Simulation summary

## uncovered (110) face of tungsten, N atom (bonded to 2 C and Hf, and to W of the surface; one of 3 alike) of intact adsorbed Hf(NEtMe)4, θ = 0.67 nm⁻²
RPBE ΔSCF on r²SCAN+rVV10 geometries results
remark: its lab check passed, but had no case like this
N 1s core-level binding energy relative to EF (calibrated against one experimental peak): 398.66 eV

## α-cristobalite SiO2(101) with 2.4 OSiMe3 and 2.4 OH per nm², N atom (in a molecule with no bond to the surface; bonded to C and Mo; one of 2 alike) of intact adsorbed Mo(NtBu)2(NMe2)2, coverage 0.61 per nm²
HSE06 ΔSCF on r²SCAN+rVV10 geometries results
remark: its lab check passed, but had no case like this; one of several forms of this termination
N 1s BE (vs. E_vac of the adsorbate-free surface, one-point calibration to experiment): 401.40 eV

## hydroxylated wurtzite ZnO(10-10) bearing terminal OH, bridging OH and H₂O at 3.0, 3.0 and 3.0 per nm² respectively, N atom (in C6H18N3Sn; bonded to 2 C and Sn; accepting an H bond from O) of the adsorbed product of the step O-H* + Sn(NMe2)4 → O-Sn(NMe2)3* + HNMe2, θ = 0.75 nm⁻²
PBEsol ΔSCF on r²SCAN+rVV10 geometries results
remark: its lab check passed, but had no case like this; the product may have lower forms
N 1s BE (vs. E_vac of the adsorbate-free surface, one-point calibration to experiment): 403.09 eV

## hydroxylated (010) surface of β-Ga₂O₃ with OH densities of 5.8 nm⁻² (terminal) and 5.8 nm⁻² (bridging), N atom (in C4H12N2Sn; bonded to 2 C and Sn; one of 2 alike) of the adsorbed product of the step O-H* + O-Sn(NMe2)3* → (O)2Sn(NMe2)2* + HNMe2 (earlier: Sn(NMe2)4 binds at O-H and loses NMe2 as HNMe2), θ = 0.73 nm⁻²
PBEsol ΔSCF on r²SCAN+rVV10 geometries results
remark: its lab check passed, but had no case like this; the product may have lower forms
N 1s BE (vs. E_vac of the adsorbate-free surface, one-point calibration to experiment): 402.49 eV